Computed values

According to RPBE//r2SCAN+rVV10, the etch step (*O)2SnF2 + HF(g) + H2O(g) → (*O)SnF3···*OH + H2O(g) (HF adding across the Sn-O back bond, with H2O as the proton's relay; once the site has reacted with 1 HF; Sn in place of the reacting Si atom; the site also has a dative bond to *OH) on hydroxylated α-cristobalite SiO2(101) (4.9 OH/nm², single silanols) (supercell cross-section 1.63 nm²) (remark: not checked against measurements; a lower adsorbed state, with the proton already passed, may exist) has a coadsorption energy E_coads of both reactant molecules (negative = bound) of -0.53 eV.
According to hybrid DFT (HSE06), Zr-site Ti in free-standing 1T-ZrS2 single layer (remark: such values missed their lab check) has an acceptor ionization energy (0/-1) of 1.71 eV, a (0/-1) charge transition level below the CBM of 0.34 eV and an ε(0/-1) − E_vac of -5.39 eV.
According to ωB97M-V//ωB97X-D3(BJ), the gas-phase dissociative ionization e⁻ + Al(acac) → Al⁺ + acac + 2 e⁻ (acac: acetylacetonato) (remark: not checked against measurements) has a 0 K thermochemical limit for the reaction of 10.87 eV.
At the binary-encounter-Bethe (BEB) theory on Hartree-Fock orbitals with an ωB97M-V threshold level, gaseous Y(MeCp)2 (name: bis(methylcyclopentadienyl)yttrium) (remark: not checked against measurements; Hartree-Fock's electronic state may differ from DFT's) shows a total electron ionization cross section at 8 eV of 2.48 Å², a total electron ionization cross section at 10 eV of 4.20 Å², a total electron ionization cross section at 12 eV of 6.28 Å², a total electron ionization cross section at 15 eV of 9.08 Å², a total electron ionization cross section at 20 eV of 15.1 Å² and a total electron ionization cross section at 30 eV of 23.7 Å².
According to HSE06 on r2SCAN+rVV10 geometries, polar orthorhombic (Pca21) HfO2 ((011) film, εxx = εyy = -1%) (remark: not checked against measurements) has a calculated energy band gap of 6.16 eV.
According to r2SCAN on HSE06 geometries, the vacancy-H pair (V_N–H_i) in h-boron nitride (space group P63/mmc) (at the measured lattice, charge +1, spin 1/2, about Cs symmetry, nucleus: H with 1 B at 1.22 Å, part of the defect, 2.07 Å from the atom with the most spin) (remark: this charge is never the stable one) has a ¹H Fermi contact coupling of 173 MHz, a ¹H anisotropic hyperfine constant b (A∥ = a + 2b) of 13.7 MHz and a site spin magnetisation (Voronoi-cell integration) of 0.123 electrons.
At the rev-vdW-DF2 level, the formation of Al(N(CH3)3)* and H* from AlH(N(CH3)3)* on the Al3Sc(111) surface terminated by Al and Sc atoms (remark: this method missed its lab check) shows an activation energy (Ea) relative to the adsorbed reactant state of 0.31 eV.
According to HSE06 on r2SCAN geometries, an In atom (bonded to 6 O at 2.05 to 2.41 Å) in amorphous oxide with a metal composition of In:Ga:Zn = 3:1:2 (pristine structure from quench run 4) (remark: such values missed their lab check, which had only other elements; a learned potential made the glass; the sign means little, as η is near 1) has a ¹¹⁵In NQCC (C_Q) of -322 MHz.
According to RPBE//rev-vdW-DF2, the reaction SiCl* → Cl* + Si* on Si-terminated tetragonal MoSi2(112) precovered with 4.8 Si per nm² (cell cross-section 1.24 nm^2) (remark: the barrier may be far too high, as the path may not begin at the reactant's lowest pose; the surface itself rearranges; a lower path, on which other bonds change too, may exist) has an activation energy (Ea) relative to the adsorbed reactant state of 1.19 eV.
According to DFT-PBEsol, wurtzite AlN alloyed with Mg and Si at 16.7% and 16.7% of the cation sites, respectively (zero external stress, random alloy modelled by one Al32Mg8Si8N48 SQS, no domain walls) (remark: not checked against measurements) has a C11 of 347 GPa, a C12 of 129 GPa, a C13 of 104 GPa, a C33 of 321 GPa and a C44 of 103 GPa.
At the optB88-vdW//rev-vdW-DF2 level, bond cleavage in Mo(NH3)Br4* yielding Mo(NH3)Br3* and Br* on the Mo/N-terminated (001) facet of β-phase Mo2N (remark: the same calculation in rev-vdW-DF2 missed its lab check; further bonds break past the saddle) shows an activation energy (Ea) relative to the adsorbed reactant state of 0.13 eV.
At the LAK + Boltzmann transport with a constant relaxation time level, CaCd2 (space group Imma) (r2SCAN structure, axes a < b < c) (remark: the same calculation in r2SCAN missed its lab check on Hall coefficients for a constant mean free path; a component's sign depends on the scattering that is assumed) shows an ordinary Hall effect (OHE) coefficient in a weak a-axis magnetic field at 295 K (negative for electrons) of -0.118 ×10⁻¹⁰ m³/C, an ordinary low-field Hall coefficient RH for B ∥ b at 295 K (negative for electrons) of 2.44 ×10⁻¹⁰ m³/C, a weak-field ordinary Hall constant at 295 K for a c-axis field (positive if hole-like) of 0.680 ×10⁻¹⁰ m³/C and an ordinary Hall coefficient R0 in the weak-field limit at 295 K, averaged over directions (negative for electron-like carriers) of 1.00 ×10⁻¹⁰ m³/C.